Calculated properties

RbMo3S3 (rubidium molybdenum sulfide) (P6_3/m), (10-10)-oriented surface by r²SCAN => adsorption energy of H by r2SCAN 1.02 eV, adsorption energy of N by r2SCAN 1.71 eV, adsorption energy of H less that of N by r2SCAN -0.69 eV
orthorhombic MnCuAs (Pnma, No. 62) by HSE => theoretical band gap 0.37 eV
orthorhombic SrV<sub>10</sub>O<sub>15</sub> (Cmce, No. 64) by r²SCAN => density 5.13 g/cm³, energy above competing phases -12 meV/atom, cohesive energy 6.18 eV/atom
monoclinic MgZr<sub>5</sub>N<sub>6</sub> (C2/m, No. 12) by r²SCAN => density 6.62 g/cm³, energy above competing phases 17 meV/atom, cohesive energy 6.75 eV/atom, states at Fermi level 0.26 per eV per atom
tetragonal SrCoSi (P4/nmm, No. 129) by r2SCAN+rVV10 => formation energy -0.42 eV/atom
monoclinic Ca<sub>15</sub>PbGe<sub>16</sub>O<sub>48</sub> (Cm, No. 8) by r2SCANh => net magnetic moment 0.00 μB/atom
Fe6ZnInN2 (C2/m) by r2SCAN+rVV10 => bulk modulus 164 GPa
monoclinic CaCu<sub>3</sub>Mn<sub>2</sub>Ru<sub>2</sub>O<sub>12</sub>(100) surface (C2/m, No. 12) by r²SCAN => surface energy 1.32 J/m2
RbHfF5 (Cmce) by HSE => theoretical least direct gap 9.13 eV
monoclinic Ni<sub>7</sub>Al<sub>16</sub>SnO<sub>32</sub> (Cm, No. 8) by r2SCAN+U => largest atomic moment 1.67 μB, magnetisation 0.04 T, lead of parallel spins over the best other order -8 meV per magnetic atom
monoclinic Mn<sub>2</sub>Fe<sub>3</sub>Al<sub>4</sub> (C2/m, No. 12) by r²SCAN (remark: the magnetic order is undecided) => largest atomic moment 3.20 μB, magnetisation 0.00 T, size of the spin polarisation at Fermi level 0.00 %, lead of parallel spins over the best other order -3 meV per magnetic atom
monoclinic La<sub>2</sub>MgNbO<sub>6</sub> (P2<sub>1</sub>/c, No. 14), interstitial sodium by r²SCAN => binding energy of one added Na atom -3.60 eV, voltage for one added Na atom -3.60 V, volume that one added Na atom takes up 16.3 Å³, change of the cell's net moment with one Na atom added -1 μB
monoclinic Cu<sub>2</sub>ZnGeTeS<sub>3</sub> (Cm, No. 8), copper-site iridium by the study of a defect (r2SCAN, against HSE06's band edges) => defect's formation energy in mid-gap, under the growth that favours it 3.22 eV
ecandrewsite (ZnTiO<sub>3</sub>) by r²SCAN => volume 10.3 Å³/atom
orthorhombic Sr<sub>4</sub>FePtO<sub>8</sub> (Cmmm, No. 65) by r²SCAN => elongation of the equilibrium shape 1.044, flatness of the equilibrium shape 1.35, share of the equilibrium shape on its main form of face 41 %, mean surface energy of the equilibrium shape 0.93 J/m², formation energy of a 5 nm particle -2.206 eV per atom
monoclinic ordered MgSnSb<sub>0.0625</sub>P<sub>1.9375</sub> (C2, No. 5) by r2SCANh => theoretical band gap with spin-orbit coupling 2.12 eV, density 3.48 g/cm³, energy above competing phases 8 meV/atom